Computed values

When tetragonal IrO2(110)/cubic SrO(100) is calculated with r²SCAN+rVV10, the shortest distance across is 1.94 Å and the interface dipole is 2.79 eV. We ran r²SCAN+rVV10 on hexagonal CrSb(10-11)/cubic TlBr(110), coincidence cell 2 and found that its shortest distance across is 2.49 Å and its interface dipole is -0.457 eV. We ran r²SCAN+rVV10 on hexagonal Nd(0001)/trigonal La2O2Se(01-11) and found that its shortest distance across is 2.37 Å and its interface dipole is 1.06 eV. We ran r²SCAN+rVV10 on tetragonal Ir3Si(101)/rhombohedral Fe2O3(10-11) and found that its shortest distance across is 1.72 Å and its interface dipole is -0.0912 eV. When Fm-3m Au(100) on C2/m BiSe2(100) is calculated with r²SCAN+rVV10, the shortest distance across is 2.57 Å. When cubic RuAl(110)/tetragonal Sr2TiO4(001) is calculated with r²SCAN+rVV10, the shortest distance across is 1.86 Å and the interface dipole is 3.09 eV. When orthorhombic CrSBr(001)/orthorhombic Si2N2O(100), coincidence cell 2 is calculated with r²SCAN+rVV10, the shortest distance across is 2.43 Å. We ran r²SCAN+rVV10 on cubic HfRu(100)/hexagonal WS2(0001) and found that its shortest distance across is 2.50 Å and its interface dipole is -0.348 eV. We ran r²SCAN+rVV10 on tetragonal MnPt(101)/rhombohedral La4Ti3O12(0001) and found that its shortest distance across is 2.14 Å. When cubic ScPt3(110)/tetragonal CaCrO4(101) is calculated with r²SCAN+rVV10, the shortest distance across is 2.12 Å and the interface dipole is 0.271 eV. When cubic Rh(100)/orthorhombic SrHfO3(010) is calculated with r²SCAN+rVV10, the shortest distance across is 2.10 Å and the interface dipole is 1.35 eV. We ran r²SCAN+rVV10 on orthorhombic V2C(010)/cubic GaN(110) and found that its shortest distance across is 1.97 Å. We ran r²SCAN+rVV10 on hexagonal Zr(10-11)/rhombohedral GeTe(11-20) and found that its shortest distance across is 2.73 Å and its interface dipole is -0.547 eV. When cubic Ir(100)/hexagonal YCuO2(11-22) is calculated with r²SCAN+rVV10, the shortest distance across is 2.04 Å and the interface dipole is 2.26 eV. We ran r²SCAN+rVV10 on P-3m1 PtTe2(0001) on I-42d AgAlSe2(101) and found that its shortest distance across is 2.79 Å and its interface dipole is -0.343 eV. We ran r²SCAN+rVV10 on cubic Pt(111)/rhombohedral LiCoO2(0001) and found that its shortest distance across is 2.73 Å and its interface dipole is 3.53 eV.